Calculated properties

[r2SCAN] tetragonal zircon BiVO₄: theoretical lowest direct bandgap = 2.869 eV
[MGGAC] In₂Al₃Sb₅ (indium aluminum antimonide) (space group I4̄m2, tetragonal), (100) surface plane, 6.7 Å thin film: ionization energy = 5.32 eV